Computed values

Formula; Symmetry; System; Functional; Remark; Density of states within about 0.4 eV of the Fermi energy [states/eV per atom]
TiPdGe; P-62m; -; DFT-PBEsol; -; 0.625
TaW3Se4Te4; P3m1, No. 156; Br-for-Te substitution (site 2 of 4), 1 of 12 replaced; DFT-r2SCAN; -; 0.357
ω-tungsten diboride; -; neutral W vacancy, supercell of 48 atoms; rev-vdW-DF2; -; 0.268
Sm-type elemental lithium; -; -; DFT-r2SCAN; -; 0.432
IrPtCo2Ni4Si8; Cm, No. 8; -; rSCAN; -; 0.283
CeCo2Si2; I4/mmm, No. 139; La-for-Ce substitution, 1 of 5 replaced; DFT-PBEsol; -; 1.256
AlIn3Sb4; Pm-3m, No. 221; -; RPBE; doubtful; 0.547
ZrTiS2Se2; P-3m1, No. 164; -; DFT (LDA); doubtful; 0.289